When the etch step (*Ge)3GeH + Br2(g) → (*Ge)3GeBr + HBr(g) (Br2 replacing H) on Ge(111) with a single hydrogen atom chemisorbed on each first-layer germanium atom (1.25 nm² surface cell) is calculated with r2SCAN+rVV10, the zero-point energy correction to the reaction energy from separated reactants to separated products is -0.03 eV.